According to BLYP, an orthorhombic intermetallic Cu₂NiSn(001) slab (space group Cmcm) (4.3-Å-thick slab) has a work function Φ of 4.02 eV. At the WC level, a (010)-oriented surface of monoclinic TaNb₂P₃ (tantalum niobium phosphide) (space group Cc) (14.1-Å-thick slab) shows a work function Φ of 3.88 eV. According to PBEsol, a (100)-oriented surface of tetragonal dimanganese arsenide (Mn₂As) (space group P4/nmm) (3.6-Å-thick slab) has a work function Φ of 4.18 eV. At the PBE level, the (010) surface of Ga2AlSbAs2 (space group Imm2) (6.3 Å film) shows a work function Φ of 4.78 eV.